First-principles data

With HSE03+SOC, we obtain for Zr2PSeS in P2/m (remark: doubtful: it includes the strain energy of another functional's geometry) a ΔE_mix vs. R-3m Zr2PS2 and R-3m Zr2PSe2 of -0.280 meV/atom.